When SrZn$_2$Sb$_2$ (strontium zinc antimonide) (P$\bar{3}$m1) (under uniaxial strain of -3% in the [11$\bar{2}$0] direction) is calculated with SevenNet-l3i5 (machine-learned potential), the energy relative to the unstrained cell is 3.697 meV/atom and the uniaxial stress, positive in tension is -1.379 GPa.

We ran rigid-ion Morse (force field) on Mg$_3$ZnO$_4$ (magnesium zinc oxide) (R$\bar{3}$m) (ε = +1% along [11$\bar{2}$0], all other strain components zero) and found that its energy relative to the unstrained cell is 0.900 meV/atom and its uniaxial stress, positive in tension is 3.031 GPa.

When Ti$_6$GaAs (titanium gallium arsenide) (P$\bar{6}$m2) (+2% isotropic strain within the (0001) plane) is calculated with DFT-PBEsol (remark: doubtful), the energy relative to the unstrained cell is 7.980 meV/atom.

We ran MACE-MPA-0 (machine-learned potential) on Sc$_2$InAlN$_4$ (scandium indium aluminum nitride) (Cmmm) (under uniaxial strain of -2% in the [100] direction) and found that its energy relative to the unstrained cell is 5.210 meV/atom and its uniaxial stress, positive in tension is -7.578 GPa.

When Ga2PAs (Cm) (+3% uniaxial strain along [100]) is calculated with PBEsol+D3, the energy relative to the unstrained cell is 6.944 meV/atom and the uniaxial stress, positive in tension is 3.498 GPa.

We ran SevenNet-0 (machine-learned potential) on paraelectric LiNbO$_3$ (+1.5% biaxial (0001) strain at constant perpendicular cell length) and found that its energy relative to the unstrained cell is 4.453 meV/atom and its mean in-plane stress, positive in tension is 4.099 GPa.

When HgZnTe$_2$ (mercury zinc telluride) (P$\bar{4}$m2) (under uniaxial strain of -1.5% in the [110] direction) is calculated with DFT-PBEsol, the energy relative to the unstrained cell is 0.681 meV/atom and the uniaxial stress, positive in tension is -0.444 GPa.

We ran MACE-MPA-0 (machine-learned potential) on CdZnO$_2$ (cadmium zinc oxide) (Cm) (-4.5% biaxial (001) strain at constant perpendicular cell length) and found that its energy relative to the unstrained cell is 45.27 meV/atom and its mean in-plane stress, positive in tension is -12.14 GPa.

When MnP-type NiSi (Pnma) (strained +3.38% in shear between [100] and [010]) is calculated with PET-OMat-S (machine-learned potential), the energy relative to the unstrained cell is 5.112 meV/atom and the shear stress is 3.997 GPa.

We ran PBE+D3(BJ) on In4 S2 Se1 Te1 (P3m1, #156) (+1.5% biaxial strain parallel to (0001), zero out-of-plane strain) and found that its energy relative to the unstrained cell is 3.181 meV/atom and its mean in-plane stress, positive in tension is 1.135 GPa.

When BaPbTi$_2$O$_6$ (barium lead titanium oxide) (Pmm2) (+3% isotropic strain within the (100) plane) is calculated with AM05 (remark: doubtful: it relaxed to a cell whose proportions differ from the given one's by over 8%), the energy relative to the unstrained cell is 9.918 meV/atom and the mean in-plane stress, positive in tension is 4.015 GPa.

We ran DFT (LDA) on MgBe$_2$P$_2$ (magnesium beryllium phosphide) (P$\bar{3}$m1) (ε = -2.4% along [11$\bar{2}$0], all other strain components zero) and found that its energy relative to the unstrained cell is 5.488 meV/atom and its uniaxial stress, positive in tension is -5.394 GPa.

When Ga$_4$N$_2$PAs (I$\bar{4}$2m) (+3% isotropic strain within the (110) plane) is calculated with PET-MAD-S 1.6 (machine-learned potential), the energy relative to the unstrained cell is 19.73 meV/atom and the mean in-plane stress, positive in tension is 6.200 GPa.

When an isolated sheet of BN (strained +1% along both in-plane axes) is calculated with GFN1-xTB (tight binding), the energy relative to the unstrained cell is 6.041 meV/atom and the mean in-plane stress, positive in tension is 3.479 N/m.

We ran SevenNet-l3i5 (machine-learned potential) on full-Heusler VFe$_2$Al (+1% isotropic strain within the (110) plane) and found that its energy relative to the unstrained cell is 1.818 meV/atom and its mean in-plane stress, positive in tension is 2.494 GPa.

When HfZr$_2$NbN$_4$ (hafnium zirconium niobium nitride) (Cmmm) (+2.25% biaxial (001) strain at constant perpendicular cell length) is calculated with PET-OMAD-S (machine-learned potential), the energy relative to the unstrained cell is 20.79 meV/atom and the mean in-plane stress, positive in tension is 12.17 GPa.

When Ge$_3$Si$_{13}$ (Cm) (under uniaxial strain of +1% in the [100] direction) is calculated with Tersoff (force field), the energy relative to the unstrained cell is 1.050 meV/atom and the uniaxial stress, positive in tension is 1.634 GPa.

We ran PET-MAD-S 1.6+D3(BJ) (machine-learned potential) on TiSn$_2$S$_4$Se$_2$ (P$\bar{3}$m1) (+1.6% isotropic strain within the (0001) plane) and found that its energy relative to the unstrained cell is 5.405 meV/atom and its mean in-plane stress, positive in tension is 2.318 GPa.

When GeSi$_{13}$ (R3m) (+3.6% isotropic strain within the (0001) plane) is calculated with DFT-PBEsol, the energy relative to the unstrained cell is 32.59 meV/atom and the mean in-plane stress, positive in tension is 6.793 GPa.

We ran SevenNet-l3i5 (machine-learned potential) on TaSiC$_2$ (P3m1) (under uniaxial strain of -2.4% in the [0001] direction) and found that its energy relative to the unstrained cell is 5.370 meV/atom and its uniaxial stress, positive in tension is -5.774 GPa.

When Cs$_2$Sn$_4$Cl$_5$Br$_5$ (Cm) (under uniaxial strain of -2.4% in the [100] direction) is calculated with DFT-PBE, the energy relative to the unstrained cell is 1.085 meV/atom and the uniaxial stress, positive in tension is -0.308 GPa.

We ran MACE-MPA-0+D3(BJ) (machine-learned potential) on Al2SeS (P-6m2) (+2.25% biaxial strain in the (0001) plane) and found that its energy relative to the unstrained cell is 8.080 meV/atom and its mean in-plane stress, positive in tension is 2.337 GPa.

We ran PET-MAD-S 1.6 (machine-learned potential) on Ge$_5$C (P$\bar{6}$2m) (+2% isotropic strain within the (0001) plane) and found that its energy relative to the unstrained cell is 9.440 meV/atom and its mean in-plane stress, positive in tension is 3.888 GPa.

We ran rigid-ion Morse (force field) on Mg$_6$ZnO$_7$ (magnesium zinc oxide) (R$\bar{3}$m) (under uniaxial strain of +0.8% in the [0001] direction) and found that its energy relative to the unstrained cell is 0.503 meV/atom and its uniaxial stress, positive in tension is 2.143 GPa.